Within HISS, a (1 0 0)-oriented surface of Ag4Zn3 intermetallic (space group I4/mmm) (4.6 Å thick film) is found to have a work function Φ of 4.05 eV.
A (110) surface slab of HfTa2Mn3 intermetallic (roughly 9 Å in thickness, outermost Mn sites occupied by Fe) was studied in DFT-PBEsol, where its N(E) within ~0.2 eV of EF equals 0.917 states/eV per atom, its spin polarization near the Fermi level equals -30.22 % and its maximum atom-resolved spin moment equals 0.733 μB.
Within vdW-DF-cx, TiMn7In intermetallic (space group Imm2) (remark: doubtful) is found to have a magnetization M of 0.39 μB/atom.
Within PET-OMat-S (machine-learned potential), La2CrGa6 (space group Fm-3m) (remark: not the ground state) is found to have a vL (polycrystal) of 4.044 km/s, a transverse wave speed cT in a polycrystalline solid of 2.204 km/s and an elastic-constant Debye temperature TD of 268.3 K.
magnesium zinc oxide (Mg4Zn3O7) (space group R-3m) was studied in HSEsol, where its calculated max. energy gap near EF equals 3.683 eV and its calculated ε(lowest unoccupied) − ε(highest occupied) equals 3.683 eV.
Within DFT-HSE06, a neutral O-site vacancy (site 1 of 3) in lithium barium niobium oxide (LiBa5Nb4O15) (space group R-3m) (25-atom cell, chemical potentials of the pure elements) (remark: doubtful: it includes the strain energy of another functional's geometry) is found to have a formation energy of 6.54 eV.
A neutral Si-site vacancy (8-fold site) in scandium silicide (Sc3Si5) (space group P1) (32-site supercell) was studied in DFT (LDA), where its N(E) within ~0.4 eV of EF equals 0.385 states/eV per atom.
CsVP2S7 (space group C2) was studied in DFT-HSE06, where its magnetization M equals 0.18 μB/atom.
Within DFT-HSE06, a (10-10)-oriented surface of tungsten iron silicide (W2Fe3Si) (space group P6_3/mmc) (8.1 Å thick film) is found to have a N(E) within ~0.2 eV of EF of 0.322 states/eV per atom, a spin polarization near the Fermi level of -9.82 % and a maximum atom-resolved spin moment of 3.255 μB.
U2OsAl3 intermetallic (space group P6_3/mmc) was studied in DFT-PBEsol, where its N(E) within ~0.4 eV of EF equals 1.647 states/eV per atom, its spin polarization near the Fermi level equals 40.83 % and its maximum atom-resolved spin moment equals 1.844 μB.
B5N3As2 (space group Cm) was studied in DFT-r2SCAN, where its unit cell dimension a equals 9.544 Å, its b equals 2.905 Å and its cell parameter along the c axis equals 7.157 Å.
Within PBEsol+D3(BJ), Rb3Tl2AgO2S (space group P-4m2) is found to have a calculated bandgap energy of 0.81 eV.
A Pd atom occupying a Zn lattice site in zinc-blende ZnO (substituted fraction x = 1/16) was studied in AM05, where its net μ_spin per cell equals 2.031 μB and its maximum atom-resolved spin moment equals 1.152 μB.
Within DFT-r2SCAN, a (11-20)-oriented surface of titanium hafnium niobium carbide (TiHf2NbC4) (space group R3m) (6.4 Å thick film) is found to have a N(E) within ~0.2 eV of EF of 0.401 states/eV per atom.
magnesium manganese tin oxide (MgMn2SnO6) (space group R3) was studied in PBEsol+DMFT, where its largest paramagnetic-state d-shell local moment at long times equals 4.801 μB and its largest unscreened (instantaneous) d-shell local moment equals 4.821 μB.
Within HSE12s, Cl substituting for P (next to 4 Sc, 4 Ti and 1 Zr) in ScZrTi2P2 (space group I4mm) (1 in 10) is found to have a N(E) within ~0.4 eV of EF of 0.469 states/eV per atom.
A (110) surface slab of PtAu3 intermetallic (~8 Å slab cut parallel to {100} of the cubic parent structure, with Ag occupying the outermost Au sites) was studied in DFT-PBEsol, where its work function Φ equals 4.73 eV.
Within DFT-r2SCAN, vanadium palladium nickel germanide (VPd2NiGe2) (space group P-4m2) is found to have a magnetization M of 0.45 μB/atom.
the BaPo (1 1 0) surface (space group Fm-3m) (7.5 Å thick film) was studied in DFT-r2SCAN, where its surface energy σ equals 0.56 J/m^2.
A Hg atom occupying an Al lattice site (next to 6 Al and 8 Cu) in CoCu3Al4 intermetallic (space group P4/mmm) (substituted fraction x = 1/16) was studied in SOGGA (remark: doubtful: it includes the strain energy of another functional's geometry), where its substitution energy E_sub equals 0.52 eV.
RuCo5Cu2 intermetallic (space group P-6m2) was studied in DFT-PBEsol, where its N(E) within ~0.4 eV of EF equals 1.013 states/eV per atom, its spin polarization near the Fermi level equals -34.29 % and its maximum atom-resolved spin moment equals 1.631 μB.
PbCdOCl2 (space group P2_1/c) was studied in DFT-HSE06, where its unit cell dimension a equals 6.397 Å, its b equals 12.34 Å, its cell parameter along the c axis equals 6.002 Å, its mass density equals 5.724 g/cm3, its mean NN distance equals 2.358 Å and its conventional-cell β equals 95.32 °.
A Ga atom occupying a Hg lattice site (next to 1 Se and 3 Te) in Hg8SeTe7 (space group P-42m) (doped with 12.5% gallium) was studied in DFT-r2SCAN, where its unit cell dimension a equals 6.535 Å, its cell parameter along the c axis equals 12.93 Å, its ⟨d⟩ from the doped site to its 4 NNs equals 2.629 Å and its atomic volume change ΔΩ/Ω0 equals -0.665 %.
A P atom occupying a Ge lattice site (site 6 of 7) in Sn8Ge7Si (space group P1) (substituted fraction x = 1/14) was studied in r2SCAN+SOC, where its N(E) within ~0.4 eV of EF equals 0.140 states/eV per atom.